Simulation summary

Q: What does r²SCAN on r²SCAN+rVV10 geometries give for a surface N atom (bonded to 2 H and Si, and to Zr of the adsorbate; donating 2 H bonds to N; 0.8 Å below the adsorbate-free surface's top heavy atom) beside intact adsorbed Zr(NMe2)4 on amorphous Si$_3$N$_4$ surface with 4.3 NH$_2$ and 4.3 NH groups per nm² (surface coverage 0.86 nm⁻²) (remark: one small patch, and a learned potential made the glass; the surface is metastable, as it has a lower form; partly dissociated, with a bond stretched by over 18%; a bond of the surface opens)?
A: The Bader charge of N (ground state) is -1.76 e and the Bader charge of N (with the core hole, counting its charge) is -1.54 e.